- tetragonal Ba₂Zn₄Ga₃Sn [P-4m2, no. 115]: r²SCAN plasma frequency ωp 4.93 eV, square root of the mean-square Fermi velocity 7.23 ×10⁵ m/s, resistivity–mean free path product (ρλ) 15.2 ×10⁻¹⁶ Ω m², ħω_p,min 3.68 eV, max. plasma freq. 5.46 eV, resistivity–mean free path product along the best axis 12.3 ×10⁻¹⁶ Ω m²
- cubic VSn₄ [Im-3m, no. 229]: r2SCAN+SOC magnetocrystalline anisotropy constant 0.026 MJ/m³, magnetic anisotropy energy (MAE) 0.021 meV per magnetic atom